DFT results

At the HSE06 level, WRh₃Al₄ in Pmmm, No. 47 (remark: without LO-TO splitting) shows a highest-frequency Γ mode without LO–TO splitting of 423 1/cm.
At the PBEsol level, Au2Ga2Te3Se in C2 (-3.6% biaxial strain in the (001) plane, other dimensions held) (remark: without LO-TO splitting) shows a highest-frequency Γ mode without LO–TO splitting of 248 1/cm.